DFT results

O_i in amorphous InGaZnO4 with a low mass density of 5.53 g/cm³, charge -2, as an oxide ion, with O bonded to Zn at 1.88 Å, Ga at 1.91 Å, In at 2.29 Å; r2SCAN (remark: a learned potential made the glass); highest defect-mode frequency in the harmonic, fixed-host approximation 610 1/cm; Bader charge q_Bader of that O -1.28 e